Simulation summary

CH2CO on the (10-11) surface of ruthenium; r2SCAN+rVV10//rev-vdW-DF2 (remark: the same calculation in rev-vdW-DF2 missed its lab check on binding energies); Gibbs free energy change on adsorption (harmonic) at 200 °C and 10 Pa: -1.48 eV; Gibbs free energy change on adsorption (harmonic) at 300 °C and 10 Pa: -1.20 eV; Gibbs free energy change on adsorption (harmonic) at 400 °C and 10 Pa: -0.92 eV
gaseous MoH(CO)4, name: tetracarbonylhydridomolybdenum; binary-encounter-Bethe (BEB) theory on Hartree-Fock orbitals with an ωB97M-V threshold (remark: not checked against measurements; its ionization threshold is unsure; Hartree-Fock's electronic state may differ from DFT's); ⟨σ_ion v⟩ for Maxwellian electrons at kT_e = 2 eV: 6.1e-16 m³/s; ⟨σ_ion v⟩ for Maxwellian electrons at kT_e = 3 eV: 3.8e-15 m³/s; ⟨σ_ion v⟩ for Maxwellian electrons at kT_e = 5 eV: 2e-14 m³/s; ⟨σ_ion v⟩ for Maxwellian electrons at kT_e = 10 eV: 1e-13 m³/s
AlN, germanium at the nitrogen position (Ge_N), +2 charge state, S = 3/2, near-C3v symmetry; HSE06; net unpaired spin on all aluminum atoms combined: 0.65 electrons; net unpaired spin on all germanium atoms combined: 1.42 electrons; net unpaired spin on all nitrogen atoms combined: 0.93 electrons
SiO2 on polar-face GaN, N atom (bonded to 4 Ga at 1.94 to 1.95 Å; 5.9 Å into the GaN from the interface at the N face (000-1) of GaN) in a stack; r2SCAN ΔSCF on HSE06 geometries (remark: atoms' shifts narrowly missed their lab check; one small model of the interface); N 1s BE shift (reference: mean peak position inside the GaN): -0.02 eV
aqueous conversion of [Ti(C6H4O2)(OH)2(H2O)2] (distorted octahedral, singlet, ligand bound by 2 phenolic O) to [Ti(C6H4O2)(OH)2(H2O)] (trigonal bipyramidal, singlet, ligand bound by 2 phenolic O), balanced by liquid water; ligand, in any protonation state: catecholate; LC-ωPBE-D3(BJ)/SMD//B3LYP-D4 with no outer waters (remark: not checked against measurements); standard Gibbs energy change at 25 °C: -1.0 kJ mol⁻¹
N/HfN(100) adlayer system with atomic N on the mixed Hf/N termination, lateral cell area: 1.03 nm²; rev-vdW-DF2 (remark: not checked against measurements; the program warned about an electronic state); average formation energy per adsorbed species at 1.0 per square nanometre, relative to N2 in the gas phase: 0.37 eV
antiparallel bilayer of MoSi2N4 in AbBcBbA BaAcAaB stacking, stacking notation starts at the bottom, capitals mark anions; HSE06 on r2SCAN+rVV10 geometries (remark: not checked against measurements); VB edge position at Γ relative to E_vac on the upper side: -5.827 eV; VBM weight on layer 1 from the bottom: 50 %; VBM weight on layer 2 from the bottom: 50 %; conduction band minimum at K relative to the top vacuum level: -3.492 eV; proportion of the conduction-band-edge state localised in layer 1 from the bottom: 50 %; proportion of the conduction-band-edge state localised in layer 2 from the bottom: 50 %
surface reaction Mo(NH3)(PF3)(ads) → Mo(NH2)(PF3)(ads) + H(ads) on the Mo/N-terminated (001) plane of β-Mo2N; rev-vdW-DF2; r(N···H) of the scissile bond in the transition structure: 1.39 Å; magnitude of the imaginary vibrational wavenumber at the saddle point, slab kept rigid: 1190 1/cm; total net Bader charge of the adsorbed species in the TS geometry: -0.32 e; ZPE correction to the forward barrier: -0.18 eV
CO2 adsorbed on bare TiN(111), ending in Ti, coverage 1.08 per nm², intact; vdW-DF2 (remark: the same calculation in r2SCAN+rVV10 missed its lab check; the program warned about an electronic state; at best metastable, as a reacted form is lower in r2SCAN+rVV10); ΔE_ads (negative means binding): -2.72 eV
one Mg atom on free-standing monolayer 1T-SnS2 with one S vacancy in the upper face, where it lands from below; r2SCAN+rVV10 (remark: this method missed its lab check); h above the central plane of the sheet: -2.68 Å
Al(CH3)2Cl + CH3OH → Al(CH3O)(CH3)Cl + CH4 (gas-phase protonolysis); r2SCAN-D4//ωB97X-D3(BJ); ΔH_r(T = 298 K): -143.8 kJ mol⁻¹
free pair of neutral carbon and tin atoms, lowest electronic state found, classical scattering, repulsive part of the potential, vs. center-of-mass energy; scalar-relativistic LDA (remark: not checked against measurements); MTCS at 100 eV: 2.67 Å²; MTCS at 300 eV: 1.55 Å²; MTCS at 1000 eV: 0.755 Å²; MTCS at 3000 eV: 0.329 Å²
amorphous InGaZnO4, H atom (of a hydroxyl; nearest O at 1.009 and 1.59 Å; its O has Ga at 1.95 Å (which has 5 O), Zn at 2.03 Å (5 O), In at 2.26 Å (5 O)) at an O vacancy holding two H (charge +2; as one H on metal and a hydroxyl; the missing O was bonded to 2 In, 1 Ga and 1 Zn; nearest metals Ga at 2.0 Å, In at 2.2 Å, Zn at 2.5 Å, In at 2.5 Å and Zn at 3.2 Å); r2SCAN (remark: such values missed their lab check, which had only other elements; a learned potential made the glass); ²H quadrupole coupling C_Q (eQV_zz/h): 0.171 MHz; η (EFG): 0.02
adsorbate-free InN(11-20), reaction Mg(C5H5)2(g) → MgC5H5* + C5H5* (dissociative adsorption; MgC5H5 goes to the N atom and C5H5 to the In atom) at two bonded surface atoms (bare In and bare N), lateral cell area of 1.40 nm²; rev-vdW-DF2//r2SCAN+rVV10 (remark: not checked against measurements); reaction energy at the most stable site found, from separated reactants to product: -1.30 eV
wurtzite-structure (B4) CoO(0001) with 5.7 bridging OH per nm², standing in for the native oxide of cobalt, reaction MoCl5 → MoCl5* (between the inhibitors) at a full inhibitor layer of aniline (bound by aniline + OH* → C6H6N* + H2O; 3.6 per nm²), 1.40 nm² surface unit cell, gas-phase pressure of 10 Pa; transition-state theory on optB88-vdW//r2SCAN+rVV10 (remark: not checked against measurements; from a constrained structure, not a true saddle; its electronic state is in doubt; the adsorbed precursor is ionized, so this holds only at about one per cell; the top may be a constrained point on the way into the layer; this method nearly closes the oxide's gap; with estimated vibrations); common logarithm of the forward reaction rate coefficient (per second, from the adsorbed state) at 400 °C: 7.8
Ti-substituted Hf0.5Zr0.5O2 with the tetragonal P42/nmc structure and an Ti cation fraction of 6.25%, lattice-matched to the polar phase's (001) plane under -2% biaxial strain, own minimum-energy orientation, cation disorder from a single Hf15Zr15Ti2O64 SQS; r2SCAN+rVV10; Q_Bader(Ti), mean: 2.33 e; Q_Bader(Hf), mean: 2.74 e; Q_Bader(Zr), mean: 2.70 e; Q_Bader(O), mean: -1.35 e
Si (space group Fd-3m, #227), ordered alloy with Ge substituting for 1 of 8 Si atoms, P-43m Si7Ge cell, zero net charge, (111)[11-2] shear deformation with all other strains free to relax; r2SCAN; Si-Ge bond length (most elongated bond of this type) under a shear strain of 0%: 2.391 Å; Si-Ge bond length (most elongated bond of this type) under a shear strain of 1.4%: 2.391 Å; Si-Ge bond length (most elongated bond of this type) under a shear strain of 3.5%: 2.392 Å; Si-Ge bond length (most elongated bond of this type) under a shear strain of 7%: 2.396 Å; Si-Ge bond length (most elongated bond of this type) under a shear strain of 10.5%: 2.402 Å; Si-Ge bond length (most elongated bond of this type) under a shear strain of 14%: 2.409 Å
bare W(110), ordered monolayer of the thiol C6H5F9S (R-SH → RS* + ½ H2, R = 1H,1H,2H,2H-perfluorohexyl), 3.54 molecules per nm², 1 per cell; r2SCAN+rVV10 on rev-vdW-DF2 geometries (remark: this kind of calculation missed its lab check; such changes were mostly too negative); change in work function after coating (Δφ): -0.39 eV
Mo (space group Im-3m, #229), bromine interstitial (Br_i), a further low-energy defect structure, 8 Mo adjacent to the Br atom, which lies 1.76 Å from the closest ideal Mo site; r2SCAN; Br LVM energy (lowest of 3 modes, fixed host): 27 meV; energy quantum of the second-highest of the three localised bromine vibrations with the host held fixed: 39 meV; vibrational quantum hν of Br in a rigid host (stiffest of three modes): 39 meV
amorphous WO3 surface (4.1 OH nm⁻²) representing the native oxide on W compared with the amorphous SiO2 surface (4.1 OH nm⁻²), initial uptake of MoO2Br2 with no inhibitor, partial pressure of the precursor: 10 Pa; transition-state theory on r2SCAN+rVV10 (no better than guessing on published processes) (remark: this method missed its lab check on sticking probabilities; first steps on ideal surfaces, not a film's selectivity; one patch of a glass that a learned potential made; the limits are for a further step that takes 1 s or no time; the slab has a lower form; this approach missed its lab check on selectivity); lower end of the estimated range of log10 of the oxidised W versus SiO2 uptake-rate ratio at 250 °C: -1.4; lower end of the estimated range of log10 of the oxidised W versus SiO2 uptake-rate ratio at 400 °C: -1.1; lower end of the estimated range of log10 of the oxidised W versus SiO2 uptake-rate ratio at 550 °C: -0.9; upper bound on log10(r_ox-W/r_SiO2) at 250 °C: 3.0; upper bound on log10(r_ox-W/r_SiO2) at 400 °C: 2.4; upper bound on log10(r_ox-W/r_SiO2) at 550 °C: 2.0
elementary step Si(CH3)2(CHCH2)* + * → Si(CH3)(CHCH2)* + CH3* on Cu(111); optB88-vdW//rev-vdW-DF2 (remark: not checked against measurements); energy of reaction with all species adsorbed separately: 1.06 eV
gaseous RuFCl3⁺, doublet, cation of: trichlorofluororuthenium; ωB97X-D3(BJ); largest ∠Cl–Ru–F: 123 degrees
the gas-phase reaction In(OEt) → InH + MeCHO; transition-state theory on ωB97M(2)//ωB97M-V (remark: not checked against measurements; the saddle lies below the separated products); log10 of the high-pressure-limit rate constant in s⁻¹ at 200 °C: -1.6; log10 of the high-pressure-limit rate constant in s⁻¹ at 300 °C: 1.1; log10 of the high-pressure-limit rate constant in s⁻¹ at 400 °C: 3.0
an adlayer of CH3C on Si-terminated C54-TiSi2(111), 1.36 nm² cell; optB88-vdW//rev-vdW-DF2 (remark: not checked against measurements; the surface itself rearranges); average formation energy per adsorbed species at 7.3 per square nanometre, relative to CH4 and H2 in the gas phase: 1.97 eV; average formation energy per adsorbed species at 9.5 per square nanometre, relative to CH4 and H2 in the gas phase: 2.17 eV; average formation energy per adsorbed species at 11.0 per square nanometre, relative to CH4 and H2 in the gas phase: 2.46 eV